First-principles data

In2Ti3TeO12 (No. 5) | r²SCAN | B0 175 GPa
Pt3Sn (No. 139) | GGA-PBE | B0 192 GPa
ScIr3B2 (P6/mmm) | r²SCAN | B0 273 GPa
LiGeBO4 (No. 82) | r2SCAN+rVV10 | B0 101 GPa